First-principles data

We ran HISS on ordinary Hf–O bond in the vicinity of the interface of amorphous HfO2 on amorphous Al2O3 (1.3 Å into the amorphous HfO2 from interface 1, total charge 0, reaction: Hf-O + H2 → Hf-H + H-O) (remark: one path at one site in one model; the bonds that change differ from those named; not checked against measurements) and found that its IS energy referenced to the separated reactants, neutral site and gas-phase H2 is 1.28 eV, its apparent activation energy relative to the separated neutral site and gas-phase H2 is 1.44 eV and its FS energy referenced to the separated reactants, neutral site and gas-phase H2 is 0.46 eV.